First-principles data

| Formula | Space group | System | Functional | Remark | Result |
|---|---|---|---|---|---|
| Ru(OH)F4(a) → RuOF4(a) + H(a) on the Ru(0001) facet | - | - | r2SCAN+rVV10//rev-vdW-DF2 | the same calculation in rev-vdW-DF2 missed its lab check | barrier height from the adsorbed reactant to the transition state 1.08 eV |
| an adlayer of CH3O on Co(0001) | - | 0.85 nm² cell | rev-vdW-DF2 | - | surface work function at 4.7 adsorbates/nm² 3.36 eV; mean atoms-in-molecules (Bader) net charge per adsorbate at 4.7 per square nanometre -0.58 e; surface work function at 5.9 adsorbates/nm² 3.16 eV; mean atoms-in-molecules (Bader) net charge per adsorbate at 5.9 per square nanometre -0.59 e; surface work function at 7.1 adsorbates/nm² 2.98 eV; mean atoms-in-molecules (Bader) net charge per adsorbate at 7.1 per square nanometre -0.59 e |
| gas-phase negative ion formation via e⁻ + GaF2Br → GaFBr⁻ + F | - | - | r2SCAN-D4//ωB97X-D3(BJ) | not checked against measurements | thermodynamic threshold energy at 0 K 2.13 eV |
| gaseous BMe2(AsH3) | - | name: (arsine)dimethylboron | binary-encounter-Bethe (BEB) theory on Hartree-Fock orbitals with an ωB97M-V threshold | not checked against measurements | σ_ion (total, electron impact, 8 eV) 0.777 Å²; σ_ion (total, electron impact, 10 eV) 1.34 Å²; σ_ion (total, electron impact, 12 eV) 1.81 Å²; σ_ion (total, electron impact, 15 eV) 3.07 Å²; σ_ion (total, electron impact, 20 eV) 6.32 Å²; σ_ion (total, electron impact, 30 eV) 10.5 Å² |
| substrate-free HfO2 film with a thickness of 8 cation layers, cut parallel to the (011) plane of the polar Pca21 crystal | - | polar axis [001], H2O-covered surfaces (2 H2O/37 Å² each) | LDA on r2SCAN+rVV10 geometries | not checked against measurements; sensitive to the arrangement of H | E_vac(P+ face) − E_vac(P− face) -2.22 eV |
| Be,O-codoped wurtzite AlN with 8.33% of the cation sites occupied by Be and 8.33% of the anion sites by O | - | zero external stress, random alloy modelled by one Al44Be4N44O4 SQS | HSE06 | - | longitudinal sound velocity v33^D 11.16 km s⁻¹ |
| the reaction HCOOH* → CHOH* + O* on Rh(111) precovered with 3.0 CH2CHCH2 per nm² | - | 1.01 nm² cell | optB88-vdW//rev-vdW-DF2 | not checked against measurements | ΔEr (each adsorbed species calculated separately) 0.16 eV |
| the asymmetric 33.6° grain boundary (-2 -13 5)/(-3 -3 2) (Σ33) in CsCl-type RhAl | - | - | r2SCAN | not checked against measurements | GBE 1.69 J/m^2 |
| reaction Ir(C2H4)2(Cp)* → Ir(cyclo[CCHCHCHCH])(C2H4)2* + H* on Ir(111) | - | - | rev-vdW-DF2 | this method puts whole depositions too far uphill | ΔEr (each adsorbed species calculated separately) -2.71 eV |
| layered hexagonal AlN doped with 33.3 cat% Gd, held flat | - | 0% biaxial strain relative to the wurtzite phase's (0001) plane, one Al32Gd16N48 SQS cell | r2SCAN | not checked against measurements | cell length a 3.356 angstrom; lattice parameter c 5.149 angstrom |
| the aqueous cleavage of the Si-O bond of Si(OH)-O at a bridgehead of the cage Si(OSiH2O)3SiH (a cluster model of SiO2) by acid hydrolysis with H3O⁺ | - | 3 further explicit waters, etchant at 1 mol/L, associative path | ωB97M-V/SMD//B3LYP-D4 | this method missed its lab check; the change with temperature is unreliable; probably too high, as the hydronium must stay beside the bond | free energy of activation ΔG_act (80 °C, max. rise from reactants or any prior minimum) 105.2 kJ/mol; log10(k_Eyring/s⁻¹) per bond at 80 °C with 1 mol/L etchant -2.7; free energy of activation ΔG_act (160 °C, max. rise from reactants or any prior minimum) 122.9 kJ/mol; log10(k_Eyring/s⁻¹) per bond at 160 °C with 1 mol/L etchant -1.9 |
| Al,Y-codoped polar orthorhombic (Pca2_1) HfO2 with Al on 6.25% and Y on 6.25% of the cation sites and compensating vacancies on 3.12% of the O sites | - | zero external stress, random alloy modelled by one Hf28Al2Y2O62 SQS | r2SCAN+rVV10 | the polar phase is strongly distorted | theoretical density 9.743 g/cm³; effective phonon frequency of the polar modes 261 cm^-1 |
| gaseous Zn(CH2Ph)Cl | - | name: (benzyl)chlorozinc | ωB97X-D3(BJ) | - | centre-to-ligand Zn–C distance 1.943 angstrom; Zn–Cl interatomic distance 2.105 angstrom; angle between the Zn–C and Zn–Cl bonds 179 degrees |
| 180° wall with an (010) wall plane in the polar o-phase (Pca2_1) of Zr0.750Ce0.250O2 | - | inverted tetragonal order, polar layers lined up across the wall, wall region of Pbca type, single disorder realization, 168 sites | PBEsol on r2SCAN+rVV10 geometries | not checked against measurements | σDW 12 mJ/m²; mean barrier for the wall to move one step, held flat (with oxygen crossing the cation plane) 311 mJ/m² |
| Si(100)-(2×1), with one H on each dimer atom | - | O atom (bonded to 2 Si of the surface) of reacted N2O (split into N2 (with no bond to the surface) and O (on Si)), coverage 0.85 per nm² | HSE06 ΔSCF on r2SCAN+rVV10 geometries | not checked against measurements; other products may be lower | O 1s core-level shift with respect to N-bound O in gaseous N2O -5.78 eV |
| 4H-SiC | P63mc | O on C's site next to a vacancy of Si, 4H polytype, charge +1, spin 3/2, on the hexagonal site of C and the quasi-cubic site of Si, about Cs symmetry, nucleus: Si with 4 C at 1.85 to 1.89 Å, 1.85 Å from the atom with the most spin, mean of 4 alike | HSE06 | a state with opposed spins is lower; not HSE06's ground state; the isotropic part lacks core polarization | A_iso(²⁹Si) 10.7 MHz; ²⁹Si dipolar hyperfine coupling T (A∥ = a_iso + 2T) 0.27 MHz |
| substrate-free Hf0.5Zr0.5O2 film with a thickness of 4 cation layers, cut parallel to the (100) plane of the polar Pca21 crystal | - | alternating hafnium and zirconium planes, polar c axis, lattice relaxed in the film plane, areas taken as cut, both faces bare and named by the polarization as cut | r2SCAN+rVV10 | not checked against measurements; the film left that phase as it relaxed, and what it became depends on the search | interlayer spacing between cation layers 1 and 2 (numbered from the positively polarized surface) 2.452 angstrom; interlayer spacing between cation layers 2 and 3 (numbered from the positively polarized surface) 2.766 angstrom; interlayer spacing between cation layers 3 and 4 (numbered from the positively polarized surface) 2.452 angstrom |
| low quartz (SiO2) | - | vacancy on the O sublattice (V_O), charge +1, spin 1/2, about C1 symmetry, nucleus: Si with 3 O at 1.62 Å, with the most spin | PBEsol on HSE06 geometries | this charge is never the stable one | spin density integrated over the atom's Voronoi cell 0.701 electrons |
| intermetallic LuZnSn2 | P4/nmm | relaxed using the r2SCAN functional | PBEsol + Boltzmann transport with a constant relaxation time | the same calculation in r2SCAN missed its lab check on Hall coefficients for a constant mean free path | low-field ordinary Hall constant at 295 K for a field applied along the a direction (positive if hole-like) -0.071 ×10⁻¹⁰ m³/C; ordinary Hall coefficient R0 in the low-field limit (T = 295 K, H ∥ c, negative for electrons) 0.274 ×10⁻¹⁰ m³/C; ordinary Hall coefficient R0 in the weak-field limit at 295 K, averaged over directions (negative for electron-like carriers) 0.044 ×10⁻¹⁰ m³/C |
| Mo(110) (clean surface) | - | tricarbonyl(cycloheptatriene)molybdenum adsorbed on a full inhibitor layer of butanal (bound by butanal → C4H7O* + ½ H2; 5.9 per nm²), at a gas pressure of 10 Pa, in a 1.54 nm² simulation cell | transition-state theory on rev-vdW-DF2//r2SCAN+rVV10 | not checked against measurements; with estimated vibrations | log10 θeq of the intact molecule at 250 °C, neglecting reactions -10.4 |
| amorphous Si3N4 surface with 4.3 NH2 nm⁻² and 4.3 NH nm⁻² | - | Si2H6 adsorbed, lateral cell area: 1.16 nm² | transition-state theory on ωB97M-V//r2SCAN+rVV10 | not checked against measurements; one patch of a glass that a learned potential made; the slab has a lower form | Arrhenius activation energy of molecular desorption at 250 °C 0.46 eV; log10 of the rate coefficient for molecular desorption in s⁻¹ at 150 °C 10.3; log10 of the rate coefficient for molecular desorption in s⁻¹ at 250 °C 11.4; log10 of the rate coefficient for molecular desorption in s⁻¹ at 350 °C 12.1; log10 of the rate coefficient for molecular desorption in s⁻¹ at 450 °C 12.6 |
| an extra La atom in hydrogenated amorphous silicon carbide (SiC:H) with 42% H | - | charge 0, mean over cells' lowest sites | r2SCAN | this method missed its lab check; the glass is a bond-switching model; charge or spin leaves the guest in some cells | nearest-neighbour distance from La 2.23 angstrom |
| gaseous TaS | - | name: tantalum monosulfide | r2SCAN-D4//ωB97X-D3(BJ) | a ground state's spin is unsure | change in electronic energy from doublet to quartet -0.15 eV |
| alpha-phase Al2O3 with a clean exposed (0001) plane | - | ordered monolayer of the phosphonic acid C18H39O3P (R-PO(OH)2 → RPO3H* + H*, R = octadecyl, H* on a surface anion), grafting density 3.41 molecules/nm², 2 per simulation cell | r2SCAN+rVV10 on rev-vdW-DF2 geometries | not checked against measurements; protons moved, so the layer isn't quite the equation's product; includes a rearrangement of the surface | average reaction energy per adsorbate (uncoated surface and gas as reference, negative = favourable) -5.17 eV |